Computed values

- SrCa5Ir2O12 (space group P1, No. 1): r2SCAN unit-cell edge length a 6.584 Å, unit-cell parameter b 6.592 Å, lattice constant c 6.601 Å, volumetric mass density 5.020 g/cc, average nearest-neighbour interatomic distance 2.062 Å
- Na2AgP (space group Cmcm, No. 63): PBEsol unit-cell edge length a 8.637 Å, unit-cell parameter b 7.070 Å, lattice constant c 5.548 Å, volumetric mass density 3.624 g/cc, average nearest-neighbour interatomic distance 2.688 Å
- Ge2Si5C5Sn2 (space group R3m, No. 160): r2SCAN unit-cell edge length a 3.427 Å, lattice constant c 60.59 Å, volumetric mass density 4.714 g/cc, average nearest-neighbour interatomic distance 2.016 Å
- ordered Mg0.5Zn0.5Pd (space group Fm-3m, No. 225): r2SCAN unit-cell edge length a 6.169 Å, volumetric mass density 8.558 g/cc, average nearest-neighbour interatomic distance 2.671 Å